DFT results

[ωB97X-D3(BJ)] gaseous nPrCHO, name: butanal: zero-point energy = 3.098 eV
[RPBE] CsCl-type NiAl(110) with 6.9 H/nm² at its interface with another CsCl-type NiAl(110), written bottom/top, parallel close-packed rows (remark: the same calculation in r2SCAN missed its lab check; an idealized interface; a lower structure may exist): work of separation (at the weakest cut) = 2.23 J/m²
[harmonic transition-state theory on rev-vdW-DF2] the reaction CH2C(CH2)NH2* → CH2C(CH2)NH* + H* on Ni-terminated δ-Ni2Si(100) (axes b < a < c) (remark: this method missed its lab check on barriers): log10 of the forward rate constant in s⁻¹ (200 °C) = 1.4, log10 of the forward rate constant in s⁻¹ (300 °C) = 3.5, log10 of the forward rate constant in s⁻¹ (400 °C) = 5.0, log10 of the backward rate constant in s⁻¹ (300 °C, per site at unit coverages) = 6.5
[CCSD(T) with measured sublimation enthalpies] reaction Mo(PhEt)2(g) + 16 HCOOH(g) → Mo(s) + 32 CO(g) + 26 H2(g), PhEt: ethylbenzene: reaction enthalpy at 298 K = 23.20 eV